compound	system	theory	remark	result
polar o-HfO2 co-doped on the cation sublattice with Sr (3.12%) and Mo (3.12%)	zero stress, one Hf30SrMoO64 special quasirandom structure (SQS)	DFT-r2SCAN	-	mean static permittivity (at fixed strain) 23.7; static permittivity along the long axis a (at fixed strain) 20.5; static permittivity along b (at fixed strain) 25.6; static permittivity along the polar axis c (at fixed strain) 24.9
Si vacancy with added 2 H near the interface of nitrided SiO2 on 4H-SiC(11-20)	2.2 Å on the 4H-SiC side of interface 1	HISS	one site in one model; not checked against measurements	binding energy (positive if bound) relative to 2 free H atoms (charge -2 before and after) 8.81 eV